Computed values

MoSSe (space group P-3m1), sheet, 4 layers by PBE+D3(BJ) => ionization energy 5.30 eV